Computed values

## bare TiN (100) substrate, surface Ti atom (bonded to 5 N, and to C of the adsorbate; 0.2 Å above the adsorbate-free surface's top heavy atom) beside the adsorbed product of the step InMe3 → InMe2* + Me*, surface coverage 0.86 nm⁻²
r2SCAN ΔSCF on r2SCAN+rVV10 geometries results
remark: its lab check passed, but had no case like this; its calibration, in a metal, may not carry over; the product may have lower forms
core-level Ti 2p3/2 binding energy (from the Fermi level, calibrated to one measured line): 455.16 eV

## α-quartz SiO2(0001) with a geminal silanol surface concentration of 9.7 × 10¹⁴ cm⁻², Ti atom (bonded to 4 F, and to 2 O of the surface) of intact adsorbed TiF4, surface coverage 0.70 nm⁻²
HSE06 ΔSCF on r2SCAN+rVV10 geometries results
remark: its lab check passed, but had no case like this; its calibration, in a metal, may not carry over; less sure, as electrons probably drifted into a level that the hole pulls down; less sure for a transition metal in a compound
core-level Ti 2p3/2 binding energy (from the vacuum level of the adsorbate-free surface, calibrated to one measured line): 465.59 eV

## hydroxylated monoclinic HfO2(001), with 7.6 bridging OH per nm², Ti atom (in C9H21O3Ti; bonded to 3 O, and to 3 O of the surface) of the adsorbed product of the step O-H* + Ti(OiPr)4 → O-Ti(OiPr)3* + iPrOH, coverage 0.95 per nm²
PBEsol ΔSCF on r2SCAN+rVV10 geometries results
remark: its lab check passed, but had no case like this; its calibration, in a metal, may not carry over; the product may have lower forms; less sure for a transition metal in a compound
core-level Ti 2p3/2 binding energy (from the vacuum level of the adsorbate-free surface, calibrated to one measured line): 462.19 eV

## bare TiSi2 (001) substrate (C54 phase), surface Ti atom (bonded to 7 Si, and to N of the adsorbate; 0.2 Å above the adsorbate-free surface's top heavy atom; one of 2 alike) beside intact adsorbed Ta(NtBu)(NEt2)3, surface coverage 0.64 nm⁻²
PBEsol ΔSCF on r2SCAN+rVV10 geometries results
remark: its lab check passed, but had no case like this; the thin slab distorts; the surface is metastable, as it has a lower form; partly dissociated, with a bond stretched by over 18%; its calibration, in a metal, may not carry over; at best metastable, as a reacted form is lower; a bond of the surface opens
core-level Ti 2p3/2 binding energy (from the Fermi level, calibrated to one measured line): 454.04 eV

## hydroxylated anatase TiO2(001) surface (4.7 terminal OH/nm²), surface Ti atom (bonded to 5 O, and to O of the adsorbate; 1.6 Å below the adsorbate-free surface's top heavy atom) beside the adsorbed product of the step OH* + HCOOH → O2CH* + H2O, surface coverage 0.78 nm⁻²
PBEsol ΔSCF on r2SCAN+rVV10 geometries results
remark: the real surface's full reconstruction is left out; its calibration, in a metal, may not carry over; the product may have lower forms; less sure for a transition metal in a compound
core-level Ti 2p3/2 binding energy (from the vacuum level of the adsorbate-free surface, calibrated to one measured line): 463.16 eV

## amorphous HfO2 between TiN(001) electrodes, Ti atom (bonded to 1 H at 1.77 Å and 6 N at 2.11 to 2.17 Å; bonded to the added H; 2.1 Å into the electrode from the electrode's outer plane) at interstitial H (3.2 Å into the electrode from the electrode's outer plane) in a stack
PBEsol ΔSCF on r2SCAN geometries results
remark: atoms' shifts narrowly missed their lab check; one small model of the interface; the stack has a lower, rebuilt form
core-level Ti 2p3/2 binding energy (from the Fermi level, calibrated to one measured line): 455.42 eV
core-level Ti 2p binding-energy shift (relative to the mean line inside the electrode without the defect): -0.19 eV
initial-state part of the Ti 2p shift (relative to the mean line inside the electrode without the defect): -0.17 eV
final-state (screening) part of the Ti 2p shift (relative to the mean line inside the electrode without the defect): -0.02 eV